PET-MAD-S 1.6 (machine-learned potential) predicts that La3YPo4 in No. 221 (remark: doubtful: the cell and its end members may not have kept one structure) has a ΔH_mix relative to LaPo (Fm-3m) and YPo (Fm-3m) of 8.801 meV per atom.